Calculations on Ag5Pb2O6 [No. 12] with PBEsol yield a net magnetization of 0.00 μ_B/atom.

Calculations on LiTi2O4 spinel with r2SCAN+U yield a net magnetization of 0.00 μ_B/atom.

With r2SCAN+U+rVV10, we obtain for Ca2Mn2AsBr5 [No. 164] a net magnetization of 0.00 μ_B/atom.

Calculations on Cu3TeS3Cl [R3m] with r2SCAN yield a net magnetization of 0.00 μ_B/atom.

With r2SCAN, we obtain for MgMnSe2 [No. 17] a net magnetization of 0.00 μ_B/atom.

Calculations on MnMoO4 [No. 216] with r2SCAN yield a net magnetization of 0.00 μ_B/atom.

With PBE, we obtain for Na3NbSe4 [No. 114] a net magnetization of 0.00 μ_B/atom.

Calculations on CrFeSi2 [P21] with r2SCAN (remark: the magnetic order is undecided) yield a net magnetization of 0.00 μ_B/atom.

Calculations on RbGaS2 [C2/c] with PBE yield a net magnetization of 0.00 μ_B/atom.

Calculations on NaSbSeS [Cc] with r2SCAN yield a net magnetization of 0.00 μ_B/atom.

With HSEsol, we obtain for Be7Se4S3 [C2] a net magnetization of 0.00 μ_B/atom.

With r2SCAN, we obtain for YbNi4P2 [P42/mnm] a net magnetization of 0.00 μ_B/atom.

With r2SCAN+rVV10, we obtain for BaSrOI2 [No. 46] a net magnetization of 0.00 μ_B/atom.

With r2SCAN+rVV10, we obtain for TaMoS [P4/nmm] a net magnetization of 0.00 μ_B/atom.

With PBE, we obtain for La4Hf3O12 [No. 148] a net magnetization of 0.00 μ_B/atom.

With r2SCAN, we obtain for MnPd3Te4 [P-3m1] a net magnetization of 0.51 μ_B/atom.

With r2SCAN, we obtain for Cs2CrO3 [No. 63] a net magnetization of 0.00 μ_B/atom.

Calculations on RbNaZrF6 [No. 63] with r2SCAN yield a net magnetization of 0.00 μ_B/atom.

Calculations on Li2FeSbO6 [No. 146] with r2SCAN+U (remark: the magnetic order is undecided) yield a net magnetization of 0.30 μ_B/atom.

Calculations on CrTiV2O6 [No. 146] with r2SCAN+rVV10 yield a net magnetization of 0.20 μ_B/atom.

With r2SCAN+rVV10, we obtain for Gd(OH)2Cl·H2O [C2/m] a net magnetization of 0.00 μ_B/atom.

With r2SCANh, we obtain for LiMgP [No. 186] a net magnetization of 0.00 μ_B/atom.

Calculations on Fe2Ga9 [No. 139] with r2SCAN yield a net magnetization of 0.00 μ_B/atom.

Calculations on Li3SF [R-3c] with r2SCAN yield a net magnetization of 0.00 μ_B/atom.

Calculations on double perovskite Ba2LuBiO6 with r2SCAN+rVV10 yield a net magnetization of 0.00 μ_B/atom.

With PBE, we obtain for Be2PO2F5 [No. 1] a net magnetization of 0.00 μ_B/atom.

Calculations on A-type Sm2O3 with PBE (remark: 4f moments left out) yield a net magnetization of 0.00 μ_B/atom.

Calculations on Os2SiB [No. 62] with r2SCAN yield a net magnetization of 0.00 μ_B/atom.

With r2SCAN, we obtain for K2B11C [P4mm] a net magnetization of 0.00 μ_B/atom.

With r2SCAN, we obtain for MgZn3Te4 [No. 121] a net magnetization of 0.00 μ_B/atom.

Calculations on KVF6 [No. 166] with PBE yield a net magnetization of 0.00 μ_B/atom.

Calculations on LiCoPd2 [No. 225] with r2SCAN yield a net magnetization of 0.00 μ_B/atom.